Computed values

[PBE] PdNiGe2 (space group Pmn21), (100) surface, 5.3 Å film: surface energy = 1.12 J/m²
[PBE+D3(BJ)] trigonal TiSn2Se6 (space group P-3m1), point defect P_Se (site 2 of 3), doped with 4.17% phosphorus (remark: doubtful): total spin magnetic moment of the cell = 0.323 Bohr magnetons, maximum atom-resolved spin moment = 0.035 Bohr magnetons